Computed values

formula, space group, theory, remark, energy of mixing from SrCaSn and SrCaSi in the P-62m structure [meV/atom]
Sr6Ca6SnSi5, P-6, GAM, -, 7.689
Sr3Ca3Sn2Si, P-62c, GAM, -, 4.694
Sr3Ca3SnSi2, P-62c, rSCAN, doubtful: it includes the strain energy of another functional's geometry, 10.71